PbSnMoO6 (P3)
functional: r2SCAN meta-GGA
calculated bandgap energy: 1.66 eV

Mg₂Gd₂O₅ (#164)
functional: r2SCAN meta-GGA
calculated bandgap energy: 3.84 eV

anatase (TiO₂), NM calculation
functional: r2SCAN+U+rVV10
calculated bandgap energy: 2.69 eV
expt.: TiO2 (anatase, I41/amd): band gap = 3.23 eV

HfCuY₂O₆ (#12)
functional: r2SCAN meta-GGA
calculated bandgap energy: 1.66 eV

Ru₂TiCrBa₃RbO₁₂ (#67)
functional: HSE06 hybrid DFT
calculated bandgap energy: 0.95 eV

Mo2Te3Se (P3m1)
functional: HSE06 hybrid DFT
calculated bandgap energy: 0.99 eV

SnAlPtIrHf₂Li₂ (#9)
functional: r2SCAN meta-GGA
calculated bandgap energy: 1.49 eV

MoV₃Ba₂O₄F₁₇ (#1)
functional: HSE06 hybrid DFT
calculated bandgap energy: 5.11 eV